Simulation summary

[r2SCAN+rVV10] Au3P5Si3 (Cm): D_calc = 5.92 g cm⁻³, cohesive energy Ec = 4.09 eV per atom
[r²SCAN] sodium lanthanum sulfide (NaLaS2) (R-3m): r2SCAN full-QHA average linear CTE at room temperature = 21.7 10⁻⁶/K, fraction of the positive contribution to thermal expansion canceled by modes with negative Grüneisen parameters at room temperature (r2SCAN) = 1 %
[r²SCAN] K2O6SbTa (R-3m): static k value = 26
[PBEsol, Reuss's bound at 300 K] antiperovskite NNd3Pb: Reuss-averaged bulk modulus at room temperature (PBEsol) = 80.1 GPa
[r²SCAN] Li2SrSiS4 (I-42m): electron band mass = 0.46 m_0
[r²SCAN] AgRhTi4 (P4/mmm): total magnetic moment per atom = 0.0 μB/atom
[Boltzmann equation in r2SCAN] K2TiO3 (Cmcm), temperature: 300: Tr(κL)/3 at room temperature from DFT (r2SCAN) and the Boltzmann transport equation = 2.44 W/m·K
[r2SCAN+rVV10] CdNa2Se4Si (I-4): total magnetic moment per atom = 0.0 μB/atom
[r²SCAN] Hf4SiZn (P4/mcc), wavelength: 1064, thickness: 10: CIELAB yellow-blue coordinate b* = 4, CIE 1976 a,b chroma = 4, flat-surface absorptance averaged over the solar spectrum = 42 %, visible light transmittance of a film 10 nm thick = 25 %, width of the energy window where the principal components of Re ε differ in sign = 0.00 eV, polarization contrast in reflectance at 1064 nm = 11 points
[PBEsol] As2Fe2Na (I4/mmm): D_calc = 5.97 g cm⁻³, total density of states (TDOS) at EF = 0.55 per eV per atom
[r²SCAN] AgHgPS4 (Pc): V/N = 22 Å^3/atom
[r²SCAN] BaBr6Pd (R-3): formation enthalpy = -1.1 eV per atom
[r²SCAN] Al2BaGe2 (I4/mmm): width of the energy window where the principal components of Re ε differ in sign = 0.00 eV, CIE 1976 a,b chroma = 5, lightness index L* = 74, a* value = -2, CIELAB yellow-blue coordinate b* = -5, lowest plasma energy Ep over electric-field directions = 1.86 eV
[r2SCAN+rVV10] BeClN3 (Pnma): V/N = 15 Å^3/atom
[a calculation of effective masses (r2SCAN on HSE06+D3's structure, without spin-orbit coupling)] AlHS (P3m1): mh* along the lightest direction = 0.35 m_0, maximum eigenvalue of the hole effective-mass tensor = 3.36 m_0, energy separation to the next band at the valence band maximum = 1.25 eV, minimum interband spacing to the next-higher band over near-edge electron states = 1.59 eV, minimum energy spacing between the highest and second-highest valence bands near the band edge = 1.15 eV
[r2SCAN+rVV10] HMoO5TlZn (P21): total magnetic moment per atom = 0.0 μB/atom
[HSE06] LiN3Th2 (Immm): computed bandgap energy = 0.2 eV
[r²SCAN] AlRu2Th (Fm-3m): flat-surface absorptance averaged over the solar spectrum = 47 %, −ε′/ε″ (800 nm) = 0.00, power reflection coefficient at 800 nm = 56 %, visible light transmittance of a film 10 nm thick = 22 %
[isotropic Eliashberg theory in PBEsol] GaTa7 (Im-3m): superconducting critical temperature Tc from the isotropic Eliashberg equations = 5.4 K
[HSE06] CaNa2O7Ta2 (I4/mmm): computed bandgap energy = 3.6 eV
[r²SCAN] cubic cesium perchlorate: electronic part of the relative permittivity (εel) = 2.11, minimum optical vibrational frequency = 59 cm⁻¹, highest optical phonon frequency for q → 0 including the nonanalytic term = 1152 cm⁻¹, wavenumber span over which the real part of the dielectric function ε1 is negative, within 770 to 1250 cm⁻¹ = 51 cm⁻¹
[r²SCAN] zinc cadmium selenocyanate (CdZn(SeCN)4) (I-4): D_calc = 3.21 g cm⁻³, energy above the convex hull of competing phases = 347 meV per atom, cohesive energy Ec = 4.33 eV per atom; vs expt.: density 3.338 g/cm³ (tetragonal, single crystal, X-ray density)
[HSE06] NaO3RbSi (Aea2): computed direct gap Eg^dir = 5.19 eV
[r²SCAN] tsumoite (bismuth monotelluride): width of the energy window where the principal components of Re ε differ in sign = 0.00 eV, CIE 1976 a,b chroma = 5, lightness index L* = 85, a* value = -1, CIELAB yellow-blue coordinate b* = -5, flat-surface absorptance averaged over the solar spectrum = 41 %